Simulation summary

We ran r2SCAN meta-GGA on tetragonal YPd$_{14}$Au (P4/mmm) and found that its D(E$_{F}$) with spin-orbit interaction is 1.28 per eV per atom.
When Ca2Rh3Bi (R-3m) is calculated with r2SCAN meta-GGA, the D(E$_{F}$) with spin-orbit interaction is 0.54 per eV per atom.
We ran r2SCAN meta-GGA on tetragonal BaHfIr (P4/nmm) and found that its D(E$_{F}$) with spin-orbit interaction is 0.99 per eV per atom.
We ran r2SCAN meta-GGA on orthorhombic Ti$_{3}$Ni$_{3}$Pt$_{2}$ (Pmmm) and found that its D(E$_{F}$) with spin-orbit interaction is 0.63 per eV per atom and its cohesive energy E$_{c}$ including the spin-orbit interaction is 5.39 eV per atom.
We ran r2SCAN+rVV10 on trigonal Sn$_{2}$Bi$_{2}$Po$_{5}$ (P-3m1) and found that its D(E$_{F}$) with spin-orbit interaction is 0.09 per eV per atom.
We ran r2SCAN meta-GGA on orthorhombic LaCuAu$_{3}$ (Cmcm) and found that its D(E$_{F}$) with spin-orbit interaction is 0.39 per eV per atom.
When monoclinic Au$_{2}$GaBi$_{2}$ (C2/m) is calculated with r2SCAN meta-GGA, the D(E$_{F}$) with spin-orbit interaction is 0.41 per eV per atom.
We ran r2SCAN meta-GGA on tetragonal ScIr$_{3}$Al$_{2}$ (P4/mmm) and found that its D(E$_{F}$) with spin-orbit interaction is 0.29 per eV per atom and its cohesive energy E$_{c}$ including the spin-orbit interaction is 6.08 eV per atom.
When Ca2Sc2Sb2O (I4/mmm) is calculated with r2SCAN meta-GGA, the D(E$_{F}$) with spin-orbit interaction is 0.48 per eV per atom.
We ran r2SCAN+rVV10 on monoclinic La$_{6}$CoPt$_{2}$Br$_{3}$ (C2/m) and found that its D(E$_{F}$) with spin-orbit interaction is 0.66 per eV per atom.
When RbMnSn2Br8 (P-1) is calculated with r2SCAN+U+rVV10, the D(E$_{F}$) with spin-orbit interaction is 0.16 per eV per atom.
We ran r2SCAN meta-GGA on tetragonal Sr$_{8}$RuIr$_{3}$O$_{16}$ (I-4) and found that its D(E$_{F}$) with spin-orbit interaction is 0.19 per eV per atom.
When Na2Tl3OsO6 (C2/m) is calculated with r2SCAN meta-GGA, the D(E$_{F}$) with spin-orbit interaction is 0.21 per eV per atom.
We ran r2SCAN+rVV10 on monoclinic Ag$_{2}$PbPdBr$_{8}$ (P2/m) and found that its D(E$_{F}$) with spin-orbit interaction is 0.32 per eV per atom.
We ran r2SCAN meta-GGA on Hf2MoGa5 (I4/mmm) and found that its D(E$_{F}$) with spin-orbit interaction is 0.45 per eV per atom.
We ran r2SCAN meta-GGA on rhombohedral Sr$_{3}$Au$_{2}$ (R-3) and found that its D(E$_{F}$) with spin-orbit interaction is 0.56 per eV per atom.
We ran r2SCAN+rVV10 on Ag6AuTe4 (Cm) and found that its D(E$_{F}$) with spin-orbit interaction is 0.49 per eV per atom.
We ran r2SCAN meta-GGA on monoclinic Ba$_{5}$AgAu (P2$_{1}$/m) and found that its D(E$_{F}$) with spin-orbit interaction is 0.88 per eV per atom.
We ran r2SCAN meta-GGA on tetragonal CaIr$_{4}$P$_{3}$ (P4/mmm) and found that its D(E$_{F}$) with spin-orbit interaction is 0.22 per eV per atom and its cohesive energy E$_{c}$ including the spin-orbit interaction is 5.45 eV per atom.
We ran r2SCAN meta-GGA on Sc5Rh4Sn (P4/mmm) and found that its D(E$_{F}$) with spin-orbit interaction is 0.30 per eV per atom.
We ran r2SCAN meta-GGA on hexagonal Hf$_{6}$Zr$_{2}$Fe (P-62m) and found that its D(E$_{F}$) with spin-orbit interaction is 1.17 per eV per atom and its cohesive energy E$_{c}$ including the spin-orbit interaction is 5.72 eV per atom.
We ran r2SCAN meta-GGA on rhombohedral Mg$_{2}$Ir$_{3}$Ga$_{2}$ (R-3m) and found that its D(E$_{F}$) with spin-orbit interaction is 0.49 per eV per atom.
When UNi2Al3 (P6/mmm) is calculated with r2SCAN meta-GGA, the D(E$_{F}$) with spin-orbit interaction is 0.50 per eV per atom.
When CaCoIrP2 (I-4m2) is calculated with r2SCAN meta-GGA, the D(E$_{F}$) with spin-orbit interaction is 0.33 per eV per atom and the cohesive energy E$_{c}$ including the spin-orbit interaction is 4.83 eV per atom.
We ran r2SCAN meta-GGA on monoclinic HfNb (P2$_{1}$/m) and found that its D(E$_{F}$) with spin-orbit interaction is 1.32 per eV per atom and its cohesive energy E$_{c}$ including the spin-orbit interaction is 6.12 eV per atom.
We ran r2SCAN meta-GGA on tetragonal LaYAu$_{4}$ (P4/mmm) and found that its D(E$_{F}$) with spin-orbit interaction is 0.46 per eV per atom.
When hexagonal La$_{6}$ZnSb$_{2}$ (P-62m) is calculated with r2SCAN+rVV10, the D(E$_{F}$) with spin-orbit interaction is 0.60 per eV per atom.
When ScHfGe (P4/nmm) is calculated with r2SCAN meta-GGA, the D(E$_{F}$) with spin-orbit interaction is 0.55 per eV per atom.
We ran r2SCAN+rVV10 on monoclinic Ta$_{2}$WTe$_{6}$ (C2/m) and found that its D(E$_{F}$) with spin-orbit interaction is 0.28 per eV per atom.
When orthorhombic Hf$_{2}$ZrZnN (Cmcm) is calculated with r2SCAN meta-GGA, the D(E$_{F}$) with spin-orbit interaction is 0.68 per eV per atom and the cohesive energy E$_{c}$ including the spin-orbit interaction is 5.77 eV per atom.
We ran r2SCAN meta-GGA on tetragonal Y$_{5}$Au$_{2}$In (I4/mcm) and found that its D(E$_{F}$) with spin-orbit interaction is 1.08 per eV per atom.
We ran r2SCAN meta-GGA on rhombohedral Ba$_{2}$Pt$_{3}$RuO$_{12}$ (R-3m) and found that its D(E$_{F}$) with spin-orbit interaction is 0.35 per eV per atom.